monoclinic HfO2 [P21/c], Nb on Hf's site next to Zr on Hf's site, charge 0, spin 1/2, about C1 symmetry, nucleus: Hf with 7 O at 2.05 to 2.25 Å, 3.45 Å from the atom with the most spin by HSE06 hybrid DFT (remark: hardly checked against measurements for such a metal; the isotropic part lacks core polarization) -> hafnium-177 hyperfine interaction tensor eigenvalue closest to zero 6.73 MHz, ¹⁷⁷Hf A-tensor eigenvalue of intermediate magnitude 7.12 MHz, ¹⁷⁷Hf principal hyperfine coupling constant (largest in magnitude) 7.32 MHz